{"compound": "TiHf₂CN₂", "space_group": "No. 139", "method": "r2SCAN-L", "theoretical band-gap energy [eV]": 0.00}
{"compound": "ordered AlP₀.₆₂₅Sb₀.₃₇₅", "space_group": "No. 6", "system": "+2.25% isotropic strain within the (010) plane", "method": "HSE06", "theoretical band-gap energy [eV]": 0.90}